Calculated properties

* LaInO3(100) (Pnma)/ZrOS(110) (P213) heterostructure: r2SCAN+rVV10 with HSE06 band edges valence band offset (LaInO3 relative to ZrOS) -1.18 eV, conduction band offset (LaInO3 relative to ZrOS) -0.316 eV
* Ba2MgWO6(100) (Fm-3m)/Ge(100) (Fd-3m) heterostructure: r2SCAN+rVV10 with HSE06 band edges valence band offset (Ba2MgWO6 relative to Ge) -3.21 eV, conduction band offset (Ba2MgWO6 relative to Ge) 0.410 eV
* Fm-3m Xe(100) on P63mc CdSe(10-10), fit 3: r2SCAN+rVV10 with HSE06 band edges valence band offset (Xe relative to CdSe) -1.99 eV, conduction band offset (Xe relative to CdSe) 3.52 eV
* CaTe(100) (Fm-3m)/Lu2O3(100) (Ia-3) heterostructure: r2SCAN+rVV10 with HSE06 band edges valence band offset (CaTe relative to Lu2O3) 3.45 eV, conduction band offset (CaTe relative to Lu2O3) -0.239 eV
* SiO2(100) (P41212)/CsF(100) (Fm-3m) heterostructure: r2SCAN+rVV10 with HSE06 band edges valence band offset (SiO2 relative to CsF) -0.553 eV, conduction band offset (SiO2 relative to CsF) -0.343 eV
* P4/nmm LaOCl(001) on Pm-3m CsPbBr3(100): r2SCAN+rVV10 with HSE06 band edges valence band offset (LaOCl relative to CsPbBr3) -2.61 eV, conduction band offset (LaOCl relative to CsPbBr3) 1.97 eV
* WSe2(0001) (P63/mmc)/GaSe(0001) (P63/mmc) heterostructure: r2SCAN+rVV10 with HSE06 band edges valence band offset (WSe2 relative to GaSe) 0.403 eV, conduction band offset (WSe2 relative to GaSe) 0.0250 eV
* ZnSb2O6(100) (P42/mnm)/PbTe(100) (Fm-3m) heterostructure: r2SCAN+rVV10 with HSE06 band edges valence band offset (ZnSb2O6 relative to PbTe) -3.19 eV, conduction band offset (ZnSb2O6 relative to PbTe) -0.765 eV